1. diamond cubic Si (space group Fd-3m), Au on Si's site next to interstitial F, charge +1, spin 1/2, about Cs symmetry, nucleus: F with 1 Si at 1.62 Å, part of the defect, 3.19 Å from the atom with the most spin: hybrid DFT (HSE06) (remark: rough, as it's sensitive to the k-mesh; in a test radical the isotropic part was over 25% off the all-electron value) smallest-magnitude principal value of the ¹⁹F hyperfine tensor 1.17 MHz, middle-magnitude ¹⁹F HFC tensor principal component -15.4 MHz, principal fluorine-19 hyperfine coupling of greatest magnitude -17.2 MHz, core-polarization contribution to the isotropic ¹⁹F hyperfine constant -5.27 MHz
2. CoH(PF2)(PF3)(a) → CoH(PF3)(a) + PF2(a), CoAl(110), Al/Co termination: RPBE//rev-vdW-DF2 (remark: this method puts whole depositions too far uphill; a ligand is bound by another atom than usual; the program warned about an electronic state) reaction energy with each species adsorbed separately 0.17 eV
3. reaction Ni(CH2CHCH2)(Cp)* + O* → Ni(CH2CHCH)(Cp)* + OH* on Ni(111): rev-vdW-DF2 (remark: this method puts whole depositions too far uphill) reaction energy with each species adsorbed separately -1.38 eV
4. LuCd2 (space group P6/mmm), (11-20) top surface, current in that plane and perpendicular to [0001], single crystal with fully diffuse surfaces: PBEsol + a Boltzmann size-effect model (remark: not checked against measurements; its bulk resistivity comes from a calculation that missed its lab check; the phonons aren't converged; the lattice has imaginary phonons at 295 K in one or more functionals) 295 K resistivity of a square nanowire, 5 nm × 5 nm cross-section 44.2 μΩ·cm, 295 K resistivity of a square nanowire, 10 nm × 10 nm cross-section 30.6 μΩ·cm, 295 K resistivity of a square nanowire, 20 nm × 20 nm cross-section 23.8 μΩ·cm
5. the gas-phase dissociative electron attachment e⁻ + Si(CF3)F2 → SiF2⁻ + CF3: B2GP-PLYP-D3(BJ)//ωB97X-D3(BJ) (remark: not checked against measurements) Eth (thermochemical, 0 K) 1.13 eV
6. MoSi2 (space group I4/mmm, #139), self-supporting film (orientation (001), thickness 0.78 nm), 6-atomic-layer slab, both surfaces Si-terminated, unrelaxed spacing of 1.29 Å to the subsurface Mo layer, ordered H adlayer (9.7 atoms/nm²) on the top surface, T = 300 K, transport along [010]: DFT (r2SCAN) (remark: not checked against measurements; for the clean film: very sensitive to the Fermi level) ballistic conductance normalized to the clean-film value in the same crystallographic direction 1.82
7. amorphous SiO2 with 4.1×10¹⁴ OH/cm², reaction [C4H9O3P]H* + HfI4 → [C4H9O3P]HfI3* + HI at a full inhibitor layer of butylphosphonic acid (bound by BuPO3H2 + OH* → PC4H10O3* + H2O; 3.4 per nm²), less one molecule per cell,, lateral cell area 1.45 nm², under 10 Pa of gas: transition-state theory on r²SCAN+rVV10 (remark: not checked against measurements; from a constrained structure, not a true saddle; one patch of a glass that a learned potential made; the products lie above the transition state; the slab has a lower form; with estimated vibrations) Arrhenius parameter Ea for the rate constant from the adsorbed state at 250 °C 0.47 eV, lg(A/s⁻¹) for the forward reaction of the adsorbed reactant, T = 250 °C 13.1, log10(k/s⁻¹) from the adsorbed state at 250 °C 8.6, lg of the reactive collision probability at the surface at 250 °C 0.0
8. benzaldehyde adsorbed on amorphous Si2N2O with 1.7 NH2, 3.4 OH and 3.4 NH per nm², molecularly adsorbed at 0.85 per nm²: r²SCAN+rVV10 (remark: not checked against measurements; one small patch, and a learned potential made the glass; the surface is metastable, as it has a lower form) adsorption energy (negative if bound) -0.91 eV
9. HfBr4 on clean Ta-terminated θ-TaN(0001), coverage 1.12 per nm², reacted: split into HfBr2 (on Ta) and 2 × Br (on Ta), 2 Br-Hf bonds opened: rev-vdW-DF2 (remark: the same calculation in r2SCAN+rVV10 missed its lab check; the surface is metastable, as it has a lower form; other products may be lower) reaction energy for chemisorption from the gas, with reaction at the surface (negative = exothermic) -4.54 eV
10. gaseous Al(OH)2, name: dihydroxoaluminium: ωB97M-V//ωB97X-D3(BJ) Al 3s character of the vertically ionized orbital 52 %, O 2p character of the vertically ionized orbital 20 %, Al 3p character of the vertically ionized orbital 19 %, portion of the vertically ionised orbital falling outside the shells occupied in the free atoms 7 %, √⟨r²⟩ of the orbital emptied upon vertical ionization 1.7 Å
11. gaseous OsO3F⁺, cation of: fluorotrioxoosmium: ωB97M-V//ωB97X-D3(BJ) GS spin multiplicity 1
12. Hf0.5Zr0.5O2 (polar orthorhombic Pca2₁) doped with Sr on 6.25% of the cation sublattice and charge-balanced by vacancies on 3.12% of O sites, fully relaxed (zero stress), one Hf15Zr15Sr2O62 SQS realization, single ferroelectric domain, Voigt axes 1 ∥ long lattice vector and 3 ∥ P counted from fluorite: r²SCAN+rVV10 (remark: not checked against measurements) d33 -2.6 pm/V, d31 -1.0 pm/V, d32 -4.1 pm/V, d15 -3.6 pm/V, d24 6.0 pm/V, clamped-film piezoelectric coefficient d33,f along c -4.26 pm/V
13. θ-Al2O3 (space group C2/m, #12), vacancy-hydrogen pair (V_Al–H_i), ground-state structure at each charge state q: hybrid DFT (HSE06) (remark: the supercell may bias an open shell's anisotropy; not checked against measurements) slope of the defect formation energy versus biaxial strain in the (001) plane (tensile positive) for charge state 0 97 meV/%, strain coefficient of the formation energy for uniaxial stress along [100], tension positive, charge state q = 0 -23 meV/%
14. amorphous In-Zn-O with In:Zn = 1:5, Zn atom (bonded to 4 O; 3.38 Å from the defect) at an O vacancy holding one H (charge -1; as H on metal; the missing O was bonded to 4 Zn; nearest metals Zn at 1.8 Å, Zn at 1.9 Å, Zn at 2.4 Å, Zn at 2.6 Å and Zn at 3.2 Å): LAK on r²SCAN geometries (remark: such values missed their lab check; a learned potential made the glass; it may ionize in a larger cell; metals trap two of the electrons, and in HSE06 such forms are almost never as stable as charge +1) electric quadrupole interaction constant C_Q(⁶⁷Zn) -17.4 MHz
15. SiFI3* on Si-terminated CoSi2(111): r²SCAN+rVV10//rev-vdW-DF2 (remark: the same calculation in rev-vdW-DF2 missed its lab check on binding energies) harmonic free energy of adsorption at 10 Pa and 200 °C 0.70 eV, harmonic free energy of adsorption at 10 Pa and 300 °C 0.97 eV, harmonic free energy of adsorption at 10 Pa and 400 °C 1.23 eV
16. vapor-phase Cu(O2CH)2 splitting into neutral Cu(O2CH) and O2CH fragments: ωB97M-V//ωB97X-D3(BJ) (remark: not checked against measurements) bond dissociation energy D_0 3.54 eV
17. c-In2O3, iron at the indium position, In site in a shell of 6 O, mean radius 2.19 Å, charge states +1 and 0 with net moments of 4 μB and 5 μB respectively: HISS (remark: such barriers missed their lab check, and real ones can be far lower) classical thermal barrier for electron capture from the 1D configuration-coordinate model, starting charge state +1 0.35 eV, activation barrier for capture of an electron at charge +1, Marcus model 0.73 eV
18. monoclinic P21/c HfO2 with 6.25% cation-site Lu doping and 1.56% of O sites vacant for charge compensation, 0 GPa, Hf30Lu2O63 quasirandom supercell, single configuration: DFT (LDA) (remark: not checked against measurements) one third of the trace of the optical dielectric tensor 4.92
19. regular Si-O bond near the interface of SiO2 on Si(001), 0.7 Å into the amorphous SiO2 from interface 1, total charge 0, reaction: among the atoms of Si-O + H2, a step that breaks H-H and forms Si-H and O-H: HISS (remark: one path at one site in one model; a more direct path may be much lower; not checked against measurements) relative energy of the transition state (zero: separated neutral site and H2 gas molecule) 2.71 eV
20. non-crystalline InGaZnO4 formed by cooling at 270 kelvin per picosecond, O atom (bonded to 2 Ga at 1.77 to 1.78 Å), defect-free, melt-quenched sample 3: LAK on r²SCAN geometries (remark: such values missed their lab check; a learned potential made the glass) ¹⁷O quadrupole coupling C_Q (eQV_zz/h) -6.35 MHz
21. a-HfO2 with OH coverage of 6.7 nm⁻², surface Hf atom (bonded to 6 O, and to N of the adsorbate; 3.0 Å below the adsorbate-free surface's top heavy atom) beside reacted Sn(NMe2)4 (turned into C8H25N4Sn (with H from the slab, on Hf and O)), surface coverage 0.84 nm⁻²: r²SCAN+rVV10 (remark: one small patch, and a learned potential made the glass; other products may be lower) smallest bonded Hf–O distance 2.05 Å, largest bonded Hf–O distance 2.22 Å, surface–adsorbate Hf–N bond length 2.44 Å
22. 2H-MoS2 (space group P6_3/mmc, #194), potassium at the molybdenum position: DD-RSH-CAM (remark: not converged with the cell's size; a lower state may be missing) emission FWHM at 300 K for electron capture in charge state -1 0.23 eV
23. gaseous BiH2, name: bismuth dihydride: CCSD(T)//ωB97X-D3(BJ) (remark: not checked against measurements) IP_vert 8.11 eV, electron affinity (vertical) 1.24 eV, adiabatic electron affinity Eea 1.28 eV, vertical detachment energy of the anion 1.25 eV
24. bare (110) face of RuAl, Hf atom (bonded to 3 N and C, and to Ru and Al of the surface) of intact adsorbed HfCp(NMe2)3, surface coverage 1.00 nm⁻²: RPBE ΔSCF on r²SCAN+rVV10 geometries (remark: its lab check passed, but had no case like this; partly dissociated, with a bond stretched by over 18%; its calibration, in a metal, may not carry over; at best metastable, as a reacted form is lower; less sure for a transition metal in a compound) Hf 4f7/2 core-electron binding energy (CEBE) from EF on a scale anchored to one measured line 14.83 eV